First-principles data

α-GaN, V_Ga–Cd_Ga, spin magnetic moments of 2 and 3 μB in charge states 0 and -1, respectively, metastable in charge state 0 by DD-r²SCAN (remark: the same atoms are lower as another defect; may be a broken-symmetry spin state; the spin is unsure; the carrier changes its orbital on the way; from an extrapolated curve; such barriers missed their lab check, and real ones can be far lower) → Eb,p (classical, CC diagram, q = -1 before capture) 0.25 eV
β-Ga₂O₃, V_O–Ti_Ga, mean bond lengths 2.00 Å to the 6 O neighbours of the Ga site and 1.87 Å to the 3 Ga neighbours of the O site, net magnetization 0 μB at charge +1 and 1 μB at charge 0 by DD-r²SCAN (remark: the pair isn't bound at some charges; from an extrapolated curve; such barriers missed their lab check, and real ones can be far lower) → classical e⁻ capture barrier (CCD curve crossing, q_initial = +1) 0.05 eV
monoclinic ZrO₂, point defect Se_O, O sublattice position coordinated by 3 Zr atoms, mean separation 2.09 Å, total spin magnetization 0 μB (charge state +4), 1 μB (charge state +3), metastable state of the +4 defect by r2SCAN (remark: it has rearranged away from the named sites; one charge is never the lowest (negative U); such barriers missed their lab check, and real ones can be far lower) → classical e⁻ capture barrier (CCD curve crossing, q_initial = +4) 0.96 eV, Marcus-theory energy barrier to electron capture, initial charge +4 0.28 eV
HfZrO₄ (Pc, monoclinic), point defect S_O, O position, neighbour shell 2 Hf + 1 Zr averaging 2.11 Å, spin moment 1 μB at q = +1, 0 μB at q = 0 by DD-r²SCAN (remark: one charge is never the lowest (negative U); the host also self-traps holes; from an extrapolated curve; such barriers missed their lab check, and real ones can be far lower) → Eb,p (classical, CC diagram, q = 0 before capture) 0.31 eV